DFT results

CuHg2ScTe4 [Cm] was studied in r2SCAN, where its average nearest-neighbor distance at the 4-coordinate Sc site equals 2.820 Å.
Within evGW0@r2SCAN, tetragonal CsRbH2Br4 [I422] is found to have a calculated energy gap of 7.35 eV.
In3PBi2 [P3m1] was studied in r2SCAN, where its average volume per atom equals 34.0 A^3/atom.
As measured, Mn2Sb (P4/nmm) has an ordered moment of 3.9 μB (Cu2Sb type, for Mn, Mn2 site, antiparallel to Mn1). tetragonal dimanganese antimonide [P4/nmm] was studied in WC (remark: not the ground state), where its mean density of states in a window of roughly ±0.2 eV centred on EF equals 0.982 states/eV per atom, its spin polarization P close to the Fermi level equals -0.76 % and its largest local spin magnetic moment μ_spin equals 2.799 Bohr magnetons.
SrIn2P2 [P63/mmc] was studied in PBEsol, where its E_f equals -0.62 eV/atom.
trigonal Ba2LaS3 [P-3m1] was studied in PBEsol, where its mean density of states in a window of roughly ±0.2 eV centred on EF equals 0.330 states/eV per atom, its polycrystalline shear modulus in the Voigt-Reuss-Hill approximation equals 32.19 GPa, its E_Hill equals 81.69 GPa, its elastic stiffness coefficient c11 equals 98.34 GPa, its elastic stiffness coefficient c12 equals 31.62 GPa and its elastic stiffness coefficient c13 equals 44.70 GPa.
Ga2AlNP2 [I-4m2] (-3.6% biaxial strain in the (001) plane, other dimensions held) was studied in r2SCAN, where its average nearest-neighbor distance equals 2.140 Å, its shortest N nearest-neighbour distance equals 2.017 Å and its maximum first-shell N–neighbour separation r_max equals 2.017 Å.
Within PBEsol, PbO2 [C2/m] (+2% uniaxial strain along [010]) is found to have a min. optical phonon freq. at Γ (imag. as negative) of 73.29 cm⁻¹.
Within MACE-MPA-0 (machine-learned potential), rhombohedral Sr2Co3Ge [R-3m] (remark: without LO-TO splitting) is found to have a highest-frequency Γ mode without LO–TO splitting of 166 cm⁻¹.
Within r2SCAN, Y6P3TeS2 [C2/m] is found to have an average volume per atom of 23.4 A^3/atom.
Within LDA, orthorhombic GaBAsSb [Pmm2] is found to have an aggregate shear-wave velocity VS of 3.000 km/s and a Debye temperature (elastic) of 366.7 K.
Within PBEsol, Mg2NiZn3 [R-3m] is found to have a min. optical phonon freq. at Γ (imag. as negative) of 92.27 cm⁻¹.
tetragonal Li2NaTaS4 [P-42m] (+1.5% isotropic strain within the (001) plane) was studied in r2SCAN, where its total (electronic + ionic) dielectric constant equals 3.6.
Within HSE12s, CaAgI5Br [P1] is found to have an average volume per atom of 39.6 A^3/atom.
rhombohedral Hg3MgSe2Te2 [R3m] was studied in BLYP (remark: doubtful: it includes the strain energy of another functional's geometry), where its E_f equals -0.31 eV/atom.
Cs2KI3 [P-3m1] was studied in PBEsol, where its Debye temperature (elastic) equals 102.6 K.